Simulation summary

Formula & Symmetry & System & Method & Remark & Result \\
\hline
FeAl₆ & Cmcm & Zr_Al defect (site 2 of 3), substituted fraction x = 1/24 & r2SCAN & doubtful: the result may have an error that comes from the set-up or the analysis & mean distance from the doped site to its 11 nearest neighbours 2.841 Å \\
Pd₆SnTe₂ & P-62m & I_Te defect, substituted fraction x = 1/6 & PBEsol & - & mean distance from the doped site to its 11 nearest neighbours 3.168 Å; change in volume per atom 4.490 % \\
TiIrGa₅ & P4/mmm & Hg_Ga defect (11-fold site), substituted fraction x = 1/20 & r2SCAN & - & mean distance from the doped site to its 11 nearest neighbours 2.906 Å; change in volume per atom 2.397 % \\